Formula  Space group  Case  Method  Remark  Result
bare Ru(0001) slab  -  reaction SiH3(NiPr2) → SiH2(NiPr2)* + H* (SiH3(NiPr2) = (diisopropylamino)silane) at a full inhibitor layer of butanethiol (bound by BuSH → C4H9S* + ½ H2; 5.7 per nm²), 1.57 nm² cell, gas at 10 Pa  transition-state theory on r²SCAN+rVV10  not checked against measurements; from a constrained structure, not a true saddle; with estimated vibrations  activation energy for reaction out of the adsorbed state from the Arrhenius equation at 250 °C 4.85 eV; log10 of the frequency factor for reaction of the adsorbed molecule in s⁻¹ at 250 °C 12.7; log10 of the rate constant from the adsorbed state in s⁻¹ at 250 °C -34.0; log10 of the fraction of impinging molecules that react at 250 °C -48.9
hexagonal Mo5Ge3C  P6_3/mcm, no. 193  r2SCAN structure  LAK + Boltzmann transport with a constant mean free path  the same calculation in r2SCAN missed its lab check; so anisotropic that a polycrystal's value can lie far from the mean  apparent carrier density 1/(e·abs(⟨RH⟩)) at 295 K 3.45 ×10²² cm⁻³; μH(295 K) per nm of mean free path 1.14 cm² V⁻¹ s⁻¹
reaction Ta((CH3)3CN)(NH2)* → Ta((CH3)3CN)* + NH2* on N-terminated ε-TaN(10-11)  -  -  RPBE//rev-vdW-DF2  this method puts whole depositions too far uphill  energy of reaction with all species adsorbed separately 0.42 eV
Mo(110) slab with a p(2×1) array of O adatoms in threefold-coordinated hollows (½ monolayer)  -  C atom (bonded to 3 H and C; 2.9 Å above the adsorbate-free surface's top heavy atom) of intact adsorbed AlEt3, coverage 0.89 per nm²  r²SCAN+rVV10  at best metastable, as a reacted form is lower  length of the shortest carbon–hydrogen bond 1.09 Å; longest C–H bond length 1.10 Å; carbon–carbon bond length 1.53 Å
interstitial O in a stack of amorphous HfO2 sandwiched between W(110) electrodes, with an excess of 6.2 O per nm²  -  3.4 Å inside the electrode from interface 1, 8.8×10¹³ per cm²  DFT (PBEsol)  one site in one model; includes a wider rearrangement of the stack; only its sign was checked against measurements  electron barrier shift (positive for an increase in effective work function) -0.02 eV
heavily Al-doped Si3Ge (P-4m2) with 6.25% substitution on the Ge sublattice (7.5×10²⁰ cm⁻³)  -  ordered alloy, periodic array of neutral dopants, at the undoped r2SCAN lattice, no spin-orbit coupling  TASK on r²SCAN geometries  not checked against measurements  energy shift of the top of the valence band on doping, with the cores of the host atoms lined up 0.108 eV; remaining spectral weight at the top of the valence band 97 %; aluminum character of the valence band edge 2.2 %; energy shift of the bottom of the conduction band on doping, with the cores of the host atoms lined up 0.082 eV; fraction of spectral weight preserved at the conduction band edge 96 %; Al character of the CBM 1.2 %
surface step AlH2(N(CH3)2)* → AlH(N(CH3)2)* + H* on the Al/Rh-terminated RhAl(110) surface  -  -  r²SCAN+rVV10//rev-vdW-DF2  the same calculation in rev-vdW-DF2 missed its lab check  reaction barrier measured from the adsorbed reactant 0.03 eV; transition-state energy relative to the gas-phase reactant -3.65 eV
dried non-crystalline SiO2 featuring exposed, strained Si sites and free OH groups at an areal density of 1.4 nm⁻²  -  tetrakis(ethylmethylamido)hafnium adsorbed, 1.45 nm² cell, gas at 10 Pa  transition-state theory on ωB97M-V//r²SCAN+rVV10  not checked against measurements; one patch of a glass that a learned potential made; the slab has a lower form  base-10 logarithm of the equilibrium fractional coverage of the intact adsorbate at 250 °C, without reactions 0.0
c-Si  -  H interstitial (H_i), charge -1, atom: Si with 1 H at 1.68 Å and 4 Si at 2.34 to 2.53 Å, 1.7 Å from the defect  r²SCAN ΔSCF  such values missed their lab check; one k-point can split like atoms by about 0.3 eV; the frozen core may make Si's shifts 10 to 20% too large  binding-energy shift of the Si 2p photoemission peak from its position in the defect-free material -0.44 eV; Si 2p BE shift due to initial-state effects, relative to the perfect lattice -0.45 eV; final-state term of the Si 2p CLS (referenced to the defect-free bulk) 0.01 eV
amorphous In-Ga-Zn oxide (In:Ga:Zn = 1:3:2)  -  O atom (bonded to 2 Ga and 1 Zn; 2.91 Å from the defect) at interstitial H (charge -1; as H on metal; nearest metals Ga at 1.6 Å, Zn at 2.0 Å, Ga at 2.6 Å, Ga at 2.9 Å and Ga at 3.0 Å)  DFT (r2SCAN)  such values missed their lab check; a learned potential made the glass; usually not the lowest form at this charge  C_Q (e²qQ/h) of ¹⁷O 5.99 MHz; ηQ 0.31
dissociation of SnH2(C2H4)⁺ into SnH2 and C2H4⁺ in the gas phase  -  -  ωB97M-V//ωB97X-D3(BJ)  not checked against measurements  0 K dissociation energy 3.07 eV
wurtzite ZnO  P63mc  In on Zn's site next to Mg on Zn's site, charge +1  DFT (r2SCAN)  such values missed their lab check, which had only other elements  initial-state Zn 2p core-level binding-energy shift relative to the perfect crystal, averaged over 4 atoms 2.9 Å from the defect center 0.51 eV; initial-state shift in Zn 2p core-electron binding energy (ΔCEBE) from its perfect-crystal value, for a single atom 3.6 Å from the defect center 0.33 eV; initial-state shift in Zn 2p core-electron binding energy (ΔCEBE) from its perfect-crystal value, for a single atom 3.9 Å from the defect center 0.42 eV; initial-state Zn 2p core-level binding-energy shift relative to the perfect crystal, averaged over 2 atoms 4.3 Å from the defect center 0.28 eV; initial-state Zn 2p core-level binding-energy shift relative to the perfect crystal, averaged over 2 atoms 4.6 Å from the defect center 0.27 eV
bare amorphous InGaZnO4  -  Cl atom (in Cl2HSi; bonded to Si) of reacted SiHCl3 (split into Cl2HSi (on O and Zn) and Cl (on Ga)), coverage 0.86 per nm²  HSE06 ΔSCF on r²SCAN+rVV10 geometries  its lab check passed, but had no case like this; one small patch, and a learned potential made the glass; other products may be lower  Cl 2p3/2 binding energy (referenced to the vacuum level of the adsorbate-free surface, calibrated to one measured line) 205.88 eV
W on Ga's site with added H near the interface of amorphous SiO2 on amorphous InGaZnO4  -  6.1 Å into the amorphous InGaZnO4 from interface 1  hybrid DFT (HSE06)  one site in one model; the passivant doesn't stay bonded at the defect  net magnetic moment (spin only) in charge state +4 0.00 μ_B
In-Y co-doped wurtzite AlN with 12.5% In and 12.5% Y on the cation sites  -  stress-free, one quasi-random Al36In6Y6N48 cell, single domain  hybrid DFT (HSE06)  the same calculation in r2SCAN+rVV10 missed its lab check  piezoelectric strain coefficient d33 8.9 pm/V; piezoelectric strain coefficient d31 -3.8 pm/V; piezoelectric strain coefficient d15 -4.2 pm/V; clamped-film piezoelectric coefficient d33,f along c 5.85 pm/V
short-circuited MIM structure (insulator: wurtzite AlN(0001), electrodes: NbN(110))  -  8 cation planes thick, rock-salt NbN strained to fit the film, abrupt single-domain model  TASK on r²SCAN+rVV10 geometries  the same calculation in r2SCAN+rVV10 missed its lab check; includes any change in the interface's bonding  n-type Schottky barrier for P away from the electrode relative to P toward it 0.83 eV